crystal	space group	theory	result
Ca(OH)At	No. 12	DFT-r2SCAN	E_above_hull 0.0 meV per atom; D_calc 4.96 g/cc; energy of formation including the spin-orbit interaction -1.845 eV/atom
Ca₂Ni₄Ga₃Sn	No. 115	DFT-r2SCAN	Fermi-level density of states 0.54 per eV per atom
RhSnF6	P-1	r2SCAN shifted to the HSE06 gap	long-wavelength refractive index 1.61; optical permittivity ε_opt 2.59; index of refraction at 589 nm 1.64; long-wavelength refractive-index anisotropy 0.054; double refraction for 589 nm light 0.079; νd 17
Li2MgSnBr6	R3	r2SCAN+rVV10	heat of formation -1.41 eV/atom
Nd₂Ni₂Cd	No. 127	DFT-r2SCAN	plasma frequency 3.43 eV; Fermi velocity vF (rms) 3.93 ×10⁵ m/s; ρ·λ 17.5 ×10⁻¹⁶ Ω m²; lowest Drude plasma frequency 3.25 eV; ħω_p (max) 3.75 eV; product of bulk resistivity and mean free path (ρ0λ) along the optimal axis 13.8 ×10⁻¹⁶ Ω m²
Sc₃Pd₂Ag	No. 123	DFT-r2SCAN	shear modulus 36.9 GPa; elastic modulus 99.5 GPa; Poisson's ratio ν 0.35; D_calc 6.80 g/cc; K 108 GPa; universal anisotropic index 0.09
Ba₃Sr₂In₂	No. 166	DFT-r2SCAN	volume 43.2 A^3/atom
Fe₂CuZn	No. 35	DFT-r2SCAN	elastic constant C44 34.6 GPa; elastic constant C55 111 GPa; elastic constant C66 115 GPa
GdCo4B4	P42/nmc	DFT-r2SCAN	number of electrons in occupied 5d states per Gd atom 2.3; EF-referenced center of mass of the occupied Gd 5d partial DOS -3.87 eV; number of electrons in occupied 4f states per Gd atom 7.1; EF-referenced center of mass of the occupied Gd 4f partial DOS -4.26 eV; number of electrons in occupied 3d states per Co atom 7.8; EF-referenced center of mass of the occupied Co 3d partial DOS -2.46 eV
Rb₃TeO₃F₃	No. 146	DFT-r2SCAN	energy separation ΔE to the next valence band 0.16 eV
BaPtCuBi₂	No. 11	r2SCAN+rVV10	real relative permittivity (n² − k²) at 633 nm 3.4; ε2 at 633 nm 12
C₄H₉N₉O₅	No. 2	r2SCAN+rVV10	band gap pressure coefficient -153 meV/GPa; computed change in band gap per unit volumetric strain 2.99 eV; computed slope of the minimum direct gap vs. ln(V/V0) 3.03 eV; K 19.5 GPa